First-principles data

compound	space group	case	theory	remark	result
hollandite-type KCr4O8	-	neutral O vacancy defect (VO) (site 1 of 2), 26-site supercell	SOGGA	-	density of states within about 0.4 eV of the Fermi level 0.371 states/eV per atom; spin polarisation near the Fermi level 98.97 %; net spin moment of the cell 20 μB; largest spin moment on one atom 2.503 μB
intermetallic Rh4NiZnIn2	P4/mmm, No. 123	Au on the Zn site (AuZn), 1/4 substitution	BEEF-vdW	-	density of states within about 0.4 eV of the Fermi level 0.737 states/eV per atom; spin polarisation near the Fermi level -37.44 %; net spin moment of the cell 8.069 μB; largest spin moment on one atom 0.911 μB
intermetallic Sr3Au4Cu2	C2/m, No. 12	(110) face, 8.3 Å thick	r2SCAN	-	work function 2.99 eV
ZrS	P4/nmm	-	HSE03	-	density of states within about 0.2 eV of the Fermi level 0.593 states/eV per atom; mean Fermi velocity 5.397 10⁵ m/s
CsNa2CuS2	I4/mmm	(100) surface, 9.9 Å film	HSE12	-	electron affinity 1.73 eV
RaRhF6 (radium rhodium fluoride)	R-3m, No. 166	(11-20) face, 11.4 Å thick	PBEsol	-	work function 6.89 eV
SrPb2Se3 (strontium lead selenide)	Immm, No. 71	-	PBEsol	doubtful	mean electron mass 0.19 m_e
intermetallic Hf2TiPt9	P4/mmm, No. 123	neutral Pt vacancy defect (VPt) (site 3 of 4), 24-site supercell	r2SCAN	-	mean outward shift of the defect site's first shell of neighbours -0.022 Å; largest shift of a host atom 0.042 Å
intermetallic ScZn2	P6/mmm, No. 191	(11-20) face, 8.6 Å thick	r2SCAN+rVV10	-	work function 4.38 eV
V3CrSe8 (vanadium chromium selenide)	R-3m, No. 166	-	r2SCAN+rVV10	-	lattice constant a 6.849 Å; lattice constant c 18.74 Å; density 5.474 g/cm³; mean distance to the nearest neighbour 2.490 Å; mean spacing of the layers 6.247 Å
KInS (potassium indium sulfide)	Cmcm, No. 63	(001) face, 6.0 Å thick	LDA	-	calculated band gap 1.50 eV
tantalum tetratelluride (TaTe4)	C2/c, No. 15	Ir on the Ta site (IrTa), 1/6 substitution	OFR2	doubtful: it includes the strain energy of another functional's geometry	substitution energy 2.72 eV
intermetallic RhPtNiAl3	P4mm, No. 99	neutral N at an interstitial site (N_i), 24-atom cell, μi = μi(pure element)	OFR2	doubtful: it includes the strain energy of another functional's geometry	defect formation energy 0.84 eV
intermetallic Au5AgGa2	I4/mcm, No. 140	-	r2SCAN	-	lattice constant a 7.075 Å; lattice constant c 11.03 Å
Ag2 Cu2 In3 Ni4 Sn1	Imm2, No. 44	-	PBEsol	-	density of states within about 0.4 eV of the Fermi level 0.457 states/eV per atom; energy of mixing from Ni2CuAgIn2 and Ni2CuAgSn2 in the Amm2 structure -11.41 meV/atom
intermetallic HfZr2Ag	P4/mmm, No. 123	(110) face, 6.7 Å thick	HSE12s	-	density of states within about 0.2 eV of the Fermi level 1.093 states/eV per atom
ordered Ga0.625Al0.375P0.75As0.25	Cm, No. 8	Si on the P site (SiP) (site 4 of 6), 1/12 substitution	r2SCAN+D3(BJ)-ATM	-	substitution energy 2.04 eV
TiTa2Si2 (titanium tantalum silicide)	P4/mbm, No. 127	-	PBEsol	-	density of states within about 0.4 eV of the Fermi level 0.360 states/eV per atom
intermetallic Co3NiIn12	Amm2, No. 38	-	r2SCAN	-	density 8.107 g/cm³; mean distance to the nearest neighbour 2.596 Å; lattice constant a 7.134 Å; lattice constant b 9.638 Å; lattice constant c 9.614 Å; mean distance from Co to its 9 nearest neighbours 2.682 Å
Ag3AuSe2 (silver gold selenide)	R32, No. 155	Cd on the Ag site (CdAg), 1/12 substitution	r2SCAN	-	substitution energy 0.08 eV
Sr2Pt3NiAl4	C222	K substituting for Sr, 1 in 6	r2SCAN	-	lattice constant a 6.159 Å; lattice constant b 6.177 Å; lattice constant c 10.15 Å; mean distance from the doped site to its 17 nearest neighbours 3.364 Å; change in volume per atom -0.042 %
cubic perovskite BaNbO3	Pm-3m, No. 221	Zn on the Nb site (ZnNb), 1/8 substitution	vdW-DF-cx	doubtful	density of states within about 0.4 eV of the Fermi level 0.286 states/eV per atom
intermetallic Fe13InGa2	Amm2, No. 38	-	BEEF-vdW	doubtful: it includes the strain energy of another functional's geometry	energy of formation 0.01 eV/atom
Ag2TiF6	P-31m	Mn substituting for Ag, 1 in 6	mTASK	-	net spin moment of the cell 6 μB; largest spin moment on one atom 4.747 μB